{"compound": "AlN", "space_group": "P63mc", "system": "ordered alloy with B on 1 of 4 Al sites, wurtzite structure, neutral Al3BN4 cell of symmetry Cm, B fills whole (0001) planes, in shear on (10-10) along [-12-10], other stresses relaxed", "method": "DFT (PBEsol)", "remark": "the cell distorts with no load, and only one orientation of that was followed; B has broken a bond, so the cell is no longer wurtzite", "τ_true(γ = 19.2%) [GPa]": 10.1, "τ_true(γ = 21%) [GPa]": 10.0, "τ_true(γ = 24.5%) [GPa]": 8.96}
{"compound": "bare NiSi(010), in the setting Pnma, whose b is the shortest axis", "system": "N atom (in C8H24N4Ta; bonded to 2 C and Ta, and to Ni of the surface) of reacted Ta(NMe2)5 (split into C8H24N4Ta (on Ni and Si) and C2H6N (on Ni and Si)), coverage 0.44 per nm²", "method": "r2SCAN on r2SCAN+rVV10 geometries", "remark": "the thin slab distorts; the surface is metastable, as it has a lower form; other products may be lower", "N Bader charge (ground state) [e]": -1.22, "final-state partial charge on N from Bader analysis, including the charge of the core hole [e]": -1.18, "Bader electrons gained by the adsorbate upon core-hole creation (overestimates the charge transfer)": 0.70}
{"compound": "SiF2N(CH3)2 on Si-terminated HfSi(210) (b < c < a setting)", "method": "r2SCAN+rVV10//rev-vdW-DF2", "remark": "the same calculation in rev-vdW-DF2 missed its lab check", "E_form relative to CH4, NH3, SiH4, HF and H2 gases [eV]": -2.60}
{"compound": "aqueous Si(OH)2F-OSi(OH)3 + H3PO4 reaction (Si–O cleavage, SiO2 cluster model)", "system": "without additional explicit water molecules, etchant 1 mol L⁻¹, associative route", "method": "LC-ωPBE-D3(BJ)/SMD//B3LYP-D4", "remark": "this method missed its lab check", "Gibbs free energy barrier at 25 °C (largest rise from the reactants or any preceding minimum) [kJ mol⁻¹]": 56.9, "log10 of the Eyring rate constant per bond (s⁻¹) at 25 °C and 1 M etchant": 2.8}
{"compound": "In–P oxidation by H2O2(aq) in InP modeled as the In(OH)2(H2O)-PH2 cluster", "system": "with 4 extra water molecules treated explicitly, 1 mol L⁻¹ etchant, oxidation via a multistep mechanism", "method": "LC-ωPBE-D3(BJ)/SMD//B3LYP-D4", "remark": "this method missed its lab check; B3LYP-D4 and ωB97M-V disagree, so the saddle may be misplaced; the metal has fewer neighbors than in many solids, so may react far more easily than its film; the metal may hold too few waters; ωB97M-V's barriers on metals are below measured ones", "Gibbs free energy barrier at 25 °C (largest rise from the reactants or any preceding minimum) [kJ mol⁻¹]": 135.7, "log10 of the Eyring rate constant per bond (s⁻¹) at 25 °C and 1 M etchant": -11.0}
{"compound": "the reaction CH3OH* → CH2OH* + H* on Ir(211) precovered with 9.1 CO per nm²", "system": "1.09 nm² cell", "method": "optB88-vdW//rev-vdW-DF2", "remark": "not checked against measurements; the layer rearranges into a higher form than its reference, and a lower one may exist", "ΔE of reaction with adsorbates at infinite separation [eV]": 0.38}
{"compound": "m-hafnium(IV) oxide", "system": "Sc_Hf–Ta_Hf pair, ground-state configuration in each charge state", "method": "HSE06 hybrid DFT", "remark": "the supercell may bias an open shell's anisotropy; not checked against measurements", "change in defect formation energy at -1.5% volumetric strain under hydrostatic deformation, charge state +1, Fermi level at the VBM [meV]": -74, "change in defect formation energy at +1.5% volumetric strain under hydrostatic deformation, charge state +1, Fermi level at the VBM [meV]": 56, "ΔE_form (-2% biaxial strain, (001) plane, q = +1, E_F at VBM) [meV]": -206, "ΔE_form (+2% biaxial strain, (001) plane, q = +1, E_F at VBM) [meV]": 117, "change in defect formation energy at -1% strain under uniaxial stress along [100], charge state +1, Fermi level at the VBM [meV]": -34, "change in defect formation energy at +1% strain under uniaxial stress along [100], charge state +1, Fermi level at the VBM [meV]": 29}
{"compound": "aqueous-phase Si–N bond scission in the SiCN cluster model Si(CH3)(NH2)2-NHSiH3 by HF in the presence of HCl", "system": "associative route in 1 M pre-associated etchant with 3 extra explicit solvent waters, an alternative to the lowest-lying route located", "method": "ωB97M-V/C-PCM//B3LYP-D4", "remark": "this method missed its lab check; ωB97M-V's Si-N barriers are far below those from measured etch rates", "Gibbs free energy barrier at 25 °C (largest rise from the reactants or any preceding minimum) [kJ mol⁻¹]": 56.2}
{"compound": "amorphous In-Ga-Zn oxide (In:Ga:Zn = 3:2:1)", "system": "O atom (bonded to 1 In, 2 Ga and 1 Zn; 3.86 Å from the defect) at interstitial H (charge -1; as H on metal; nearest metals Ga at 1.7 Å, Ga at 1.9 Å, Ga at 2.8 Å, Ga at 2.9 Å and In at 3.3 Å)", "method": "LAK on r2SCAN geometries", "remark": "such values missed their lab check; a learned potential made the glass; usually not the lowest form at this charge", "¹⁷O quadrupolar coupling constant C_Q [MHz]": -2.63}
{"compound": "WO3", "space_group": "P21/c", "system": "Cd on W's site", "method": "r2SCAN meta-GGA", "Q_Bader(Cd), q = +4 [e]": 1.49, "Q_Bader(Cd), q = +3 [e]": 1.48, "Q_Bader(Cd), q = +2 [e]": 1.49, "Q_Bader(Cd), q = +1 [e]": 1.47, "Q_Bader(Cd), q = 0 [e]": 1.45, "Q_Bader(Cd), q = -4 [e]": 1.46}
{"compound": "hydroxyl-covered wurtzite-type ZnO(0001) bearing 5.6 bridge-bonded OH groups per square nanometer", "system": "reacted TaCl5 (split into Cl4Ta (on O and Zn) and Cl (on Zn)), at a coverage of 0.92/nm²", "method": "r2SCAN on r2SCAN+rVV10 geometries", "remark": "the slab has an unscreened polarization field; other products may be lower", "E_vac(with adsorbate) − E_vac(without adsorbate) [eV]": 2.78}
{"compound": "second transition state in the aqueous cleavage of the Zn-O bond of Zn(OH)(H2O)2-OIn(OH)2(H2O) (a cluster model of an oxide of In, Ga, Zn or Sn, such as IGZO or ITO) by F⁻", "system": "3 further explicit waters, etchant at 1 mol/L, a path on which the metal first binds the new group; at this point: Zn-O breaks", "method": "ωB97M-V/SMD//B3LYP-D4", "Wiberg bond index (WBI) for the Zn-O bond to the departing group": 0.04}
{"compound": "monoclinic zirconium(IV) oxide", "system": "Mg_Zr–V_O pair, charge +1, spin 1/2, on the O site with 3 Zr at a mean 2.09 Å, about C1 symmetry, nucleus: O with 1 Mg at 2.19 Å and 2 Zr at 2.21 to 2.31 Å, with the most spin", "method": "PBEsol on HSE06 geometries", "remark": "this charge is never the stable one", "isotropic ¹⁷O HFCC [MHz]": -23.8, "anisotropic part b of the ¹⁷O hyperfine interaction (A∥ = a_iso + 2b) [MHz]": -93.1, "¹⁷O quadrupolar coupling constant C_Q [MHz]": -10.1, "local spin population from Voronoi analysis [electrons]": 0.634}
{"compound": "amorphous In-Zn mixed oxide with a molar In-to-Zn ratio of 5:1", "system": "In atom (bonded to 5 O; 2.71 Å from the defect) at an O vacancy (charge +2; the missing O was bonded to 3 In; nearest metals In at 2.1 Å, In at 2.1 Å, In at 2.7 Å, Zn at 3.0 Å and In at 3.8 Å)", "method": "LAK on r2SCAN geometries", "remark": "such values missed their lab check, which had only other elements; a learned potential made the glass", "¹¹⁵In nuclear quadrupole coupling constant (C_Q) [MHz]": -315}
{"compound": "(2×1) Si(001) with H termination everywhere else", "system": "band of the umbrella of GeH3 bonded to Si (mixed with the umbrella of GeH3 bonded to Ge; one mode per cell) at the reacting site after the step Ge2H6(g) → GeH3* + GeH3* (at the two atoms of one dimer (bare Si and bare Ge)), 2.4 nm² surface cell", "method": "r2SCAN+rVV10", "remark": "not checked against measurements; the product may have lower forms", "per-cell infrared absorption intensity for light polarized normal to the surface [km/mol]": 160}
{"compound": "Ta occupying the Al sublattice at the Σ9 (221)[1-10] symmetric tilt boundary of CsCl-structured NiAl", "system": "areal solute density 4.06 atoms/nm²", "method": "r2SCAN meta-GGA", "remark": "a lower structure may exist", "d_min(Ta-Ni) [angstrom]": 2.46, "d_min(Ta-Al) [angstrom]": 2.75, "Ta solute Bader net charge [e]": 1.02, "normal expansion relative to the clean grain boundary [angstrom]": 0.02}
{"compound": "Al-site In near the a-Al2O3/a-In3GaZn2O8 interface", "system": "5.3 Å from interface 1 in a-Al2O3, coordinated by 5 O", "method": "r2SCAN meta-GGA", "remark": "one site in one model; shallow levels aren't counted", "stable defect charge from VBM to CBM of amorphous In3GaZn2O8 [e]": 0.00}
{"compound": "Si dangling bond with N_3 back-bonding and an added O, near the Si3N4/GaN interface on the polar faces", "system": "amorphous Si3N4 on GaN(000-1) (N face), interface no. 2, 1.0 Å from the interface into the Si3N4", "method": "r2SCAN meta-GGA", "remark": "one site in one model; a metastable level in HSE06; a lower structure may be missing; the passivant also bonds to other atoms; its rebonding leaves an atom further out short of a bond; the same calculation in HSE06 missed its lab check", "defect transition level (+1/0) above E_V of GaN [eV]": 2.15}
{"compound": "near-interface V_O at Si(001)/SiO2, interface model 2", "system": "within non-crystalline SiO2, 1.4 Å from interface no. 1", "method": "HISS", "remark": "one site in one model; shallow levels aren't counted", "defect charge stable across the Si bandgap [e]": 0.00}
{"compound": "α-gallium sesquioxide", "system": "point defect Rh_Ga", "method": "r2SCAN with HSE06 band edges", "remark": "less sure for a partly filled d or f shell; the host's gap may be too narrow", "(1+/2+) thermodynamic transition level above the valence band edge [eV]": 1.10, "(1+/2+) thermodynamic transition level below the conduction band edge [eV]": 3.54, "(0/1+) thermodynamic transition level above the valence band edge [eV]": 1.92, "donor ionization energy (0/1+) [eV]": 2.72}
{"compound": "amorphous In-Ga-Zn oxide (In:Ga:Zn = 1:3:2)", "system": "Zn atom (bonded to 4 O at 1.99 to 2.14 Å), defect-free, quenched sample 8", "method": "r2SCAN meta-GGA", "remark": "such values missed their lab check; a learned potential made the glass", "zinc-67 quadrupolar coupling C_Q [MHz]": 14.5, "quadrupolar asymmetry parameter η_Q": 0.72}
{"compound": "elementary step Hf(HCl)(NH)Cl* → Hf(NH)Cl* + HCl* on HfN(100) with mixed Hf/N termination", "method": "optB88-vdW//rev-vdW-DF2", "remark": "the same calculation in rev-vdW-DF2 missed its lab check; freeing the products takes more than this barrier; a reactant or product has no intact minimum; further bonds break past the saddle", "forward barrier E_a,fwd, referenced to the adsorbed reactant [eV]": 0.17}
{"compound": "cubic gallium monophosphide", "system": "point defect P_Ga, charge -1, spin 1/2, about C3v symmetry, nucleus: P with 1 P at 2.29 Å and 3 Ga at 2.35 to 2.36 Å, 2.29 Å from the atom with the most spin, mean of 3 alike", "method": "DD-PBE0 on HSE06 geometries", "remark": "the isotropic part lacks core polarization", "A_iso(³¹P) [MHz]": 177, "³¹P anisotropic hyperfine coupling constant b (A∥ = a + 2b) [MHz]": 36.6}
{"compound": "amorphous indium gallium zinc oxide with an atomic ratio of In:Ga:Zn = 1:2:1", "system": "metal with a share of the trapped electrons at an O vacancy holding one H (charge -1; with two electrons trapped on metals)", "method": "HSE06 on r2SCAN geometries", "remark": "such values missed their lab check, which had only other elements; a learned potential made the glass; some sites may ionize in a larger cell; some sites aren't minima in HSE06; some sites include a lasting rearrangement of the glass; most sites are probably less stable than at charge +1", "mean absolute ¹¹⁵In NQCC (C_Q) for the 3 sites with 5 O in the first coordination shell [MHz]": 164}
{"compound": "gas-phase ligand exchange Ru(acac)2(CO)2 + Al(CH3)3 → Ru(acac)(CH3)(CO)2 + Al(acac)(CH3)2", "system": "acac: acetylacetonate", "method": "PBE0-D3(BJ)//ωB97X-D3(BJ) (ωB97X-V for some structures)", "remark": "not checked against measurements", "activation enthalpy at 298 K relative to the separated reactants on the singlet surface [kJ mol⁻¹]": 18.4}
{"compound": "initially adsorbate-free β-Si3N4(0001) surface in a rearranged configuration, carrying adsorbed H at 12.0/nm²", "system": "1.50 nm² supercell", "method": "RPBE//r2SCAN+rVV10", "remark": "a rebuilt layer, which a real surface needn't reach", "ΔV_vac relative to the unmodified surface, referenced to the bulk-like potential in the slab interior [eV]": -1.34}
{"compound": "amorphous InGaZnO4 with 6.9 OH per nm²", "system": "band of the antisymmetric Zn-O stretch of O bonded to Al and two Zn (mixed with the skeletal bend at Al bonded to two Cl and two O; one mode per cell) at the reacting site before the step O-H* + O-AlCl2* → (O)2AlCl* + HCl (earlier: AlCl3 monomer binds at O-H and loses Cl as HCl), 1.2 nm² cell", "method": "DFT (PBEsol)", "remark": "not checked against measurements; one small patch, and a learned potential made the glass; other bonds also changed, which the equation doesn't show; rough, from few k-points", "sum of the two in-plane components of the infrared intensity per cell [km/mol]": 69}
{"compound": "MgO(100) (clean surface)", "system": "O atom (bonded to C; accepting an H bond from O) of intact adsorbed hexafluoroacetylacetone (enol), at a coverage of 0.71/nm²", "method": "r2SCAN ΔSCF on r2SCAN+rVV10 geometries", "remark": "not checked against measurements; at best metastable, as a reacted form is lower; a bond of the surface opens", "core-level O 1s binding-energy shift relative to O bonded to C in gaseous Hhfac [eV]": -3.21, "initial-state part of the O 1s shift (relative to O bonded to C in gaseous Hhfac) [eV]": -2.35, "final-state relaxation contribution to the O 1s core-level shift, referenced to O bonded to C in the free Hhfac molecule [eV]": -0.86}
{"compound": "(001)-oriented polar orthorhombic Hf0.5Zr0.5O2 (space group Pca2_1) between short-circuited (110)-oriented tungsten electrodes", "system": "thickness 8 cation planes, ordered alloy, bcc W electrodes strained onto the film, abrupt single-domain, P with respect to cubic fluorite, top interface with its first electrode layer replaced by Mo", "method": "PBEsol with a finer k-mesh on r2SCAN+rVV10 geometries", "remark": "not checked against measurements", "energy difference between polarization states (up minus down) [J m⁻²]": 0.15}
{"compound": "reaction Rh(acac)3* → Rh(CH3C(O)CC(CH3)O)(acac)2* + H* on Al/Rh-terminated RhAl(110)", "system": "acac: acetylacetonate", "method": "rev-vdW-DF2", "remark": "the barrier may be far too high, as the path may not begin at the reactant's lowest pose", "d_TS(C-H), breaking bond [angstrom]": 1.51, "magnitude of the imaginary frequency at the transition state in the rigid-slab approximation [1/cm]": 652, "net QTAIM charge on the adsorbate in the transition state [e]": -1.90, "zero-point energy contribution to the forward activation barrier [eV]": -0.17}
{"compound": "amorphous Ga-Zn mixed oxide with a molar Ga-to-Zn ratio of 1:1", "system": "Zn atom (bonded to 4 O; 3.99 Å from the defect) at an O vacancy (charge 0; the missing O was bonded to 2 Ga and 1 Zn; nearest metals Ga at 1.5 Å, Ga at 1.7 Å, Zn at 2.5 Å, Ga at 3.5 Å and Ga at 3.8 Å)", "method": "r2SCAN meta-GGA", "remark": "not checked against measurements; a learned potential made the glass; with the core hole its sign may differ", "Zn 1s binding energy shift in the initial-state approximation, relative to the Zn mean in the pristine film [eV]": 0.10, "ΔE_B(Zn 1s, initial state) with respect to the same site in the defect-free cell [eV]": 0.12}
{"compound": "Co", "space_group": "Fm-3m", "system": "free-standing 1.84 nm thick (110) film, 15 atomic layers, 300 K, current along [1-10]", "method": "RPBE on rescaled PBEsol geometries", "remark": "not checked against measurements; a lower magnetic state may have been missed", "ballistic conductance per unit width at E − E_F = -0.2 eV [G₀/nm]": 29.6, "ballistic conductance per unit width at E − E_F = -0.1 eV [G₀/nm]": 29.7, "ballistic conductance per unit width at E − E_F = +0.1 eV [G₀/nm]": 32.4, "ballistic conductance per unit width at E − E_F = +0.2 eV [G₀/nm]": 33.4}